Calculated properties

the reaction ScBr3* + SiH3* → ScBr2* + SiH3Br* on Sc/Si-terminated ScSi(010) (axes c < a < b); rev-vdW-DF2 (remark: this method missed its lab check; no saddle, and the path may rise further); energy of the proposed path's top above the separately adsorbed reactants: 2.00 eV
adsorbed HfBr reacting with adsorbed H to give adsorbed Hf and adsorbed HBr on Si-terminated HfSi(210) (axes b < c < a); rev-vdW-DF2 (remark: this method missed its lab check; no saddle, and the path may rise further); energy of the proposed path's top above the separately adsorbed reactants: 2.65 eV
step in which adsorbed Ru(CH3)F4 and adsorbed H react to give adsorbed RuF4 and adsorbed CH4 on Al/Ru-terminated RuAl(110); optB88-vdW//rev-vdW-DF2 (remark: the same calculation in rev-vdW-DF2 missed its lab check; the barrier may be far too high, as the top wasn't joined to the reactant; no saddle, as the path falls straight to the products); energy of the proposed path's top above the separately adsorbed reactants: 1.20 eV
HCOOH* + Cl* → HCOO* + HCl* on Rh(100); RPBE//rev-vdW-DF2 (remark: freeing the products takes more than this barrier; probably too high; no saddle, and the path may rise further; a reactant or product has no intact minimum); energy of the proposed path's top above the separately adsorbed reactants: 0.96 eV
Ti(CH3)Cl3* + SiI3* → Ti(CH3)Cl2* + SiClI3* over Si/Ti-terminated C54 TiSi2(131), with the axes ordered a < b < c; optB88-vdW//rev-vdW-DF2 (remark: the same calculation in rev-vdW-DF2 missed its lab check; the barrier may be far too high, as the top wasn't joined to the reactant; no saddle, as the path falls straight to the products; a reactant or product has no intact minimum); energy of the proposed path's top above the separately adsorbed reactants: 1.80 eV
reaction MoBr4* + H* → MoBr3* + HBr* on Mo(110) precovered with 10.7 H per nm², lateral cell area: 1.12 nm²; RPBE//rev-vdW-DF2 (remark: it may split as it lands; the barrier may be too high, as the path starts above the reactants' lowest state; no saddle, and the path may rise further); energy of the proposed path's top above the separately adsorbed reactants: 2.98 eV